| Compound | Space group | Case | Theory | Theoretical min. direct gap [eV] |
|---|---|---|---|---|
| C7H5Br2NO2 | P-1 | - | HSE06+D3 | 3.876 |
| C2H8BrNOGe | P-1, no. 2 | at 4.5 GPa | DD-r2SCANH | 6.707 |
| BaAl2ZrO6 | P4/mmm, no. 123 | at 10 GPa | optB88-vdW | 2.215 |
| Mg2BeZn2Te5 | I-4m2 | -2.4% uniaxial strain along [110] | MS0 | 2.239 |